Within r2SCAN, silver gold oxide (AgAu3O6) in P1 is found to have an energy relative to the composition-weighted average of Ag2O3 and Au2O3 in their Fdd2 forms of -9.901 meV atom⁻¹.